Simulation summary

Al2MnRh (I4/mmm), elements: metals
functional: r²SCAN
ΔE for the lowest-energy site swap of two unlike atoms: 0.00 eV

Co2Lu3Mg (P4/mmm)
functional: r²SCAN
ΔE for the lowest-energy site swap of two unlike atoms: 1.38 eV

BOs2Zn2 (Cmcm)
functional: r²SCAN
ΔE for the lowest-energy site swap of two unlike atoms: -0.13 eV

zinc-blende aluminium antimonide
functional: r2SCAN+rVV10
ΔE for the lowest-energy site swap of two unlike atoms: 2.64 eV

RbAgHfTe3 (P21/m)
functional: r2SCAN+rVV10
remark: another defect is cheaper
ΔE for the lowest-energy site swap of two unlike atoms: 1.68 eV

Bi3O2Sr6 (I4/mmm)
functional: r2SCAN+rVV10
remark: another defect is cheaper
ΔE for the lowest-energy site swap of two unlike atoms: 3.38 eV

B4Fe3 (Immm)
functional: r²SCAN
remark: another defect is cheaper
ΔE for the lowest-energy site swap of two unlike atoms: 4.23 eV

Sc2TeSe2 (Immm)
functional: r2SCAN+rVV10
ΔE for the lowest-energy site swap of two unlike atoms: 2.13 eV